DFT results

According to GGA-PBEsol, O interstitial in a TiN(001)/monoclinic HfO₂(010)/TiN(001) stack containing 3.7 additional O per nm² (2.3 angstrom beneath interface no. 1 within the electrode, 9.4×10¹³ per square centimetre) (remark: one site in one model; the defect moves or rebonds away from this site; not checked against measurements) has a defect formation energy, EF set by the metal electrode, μ from the total energy of the O₂ molecule of 0.60 eV.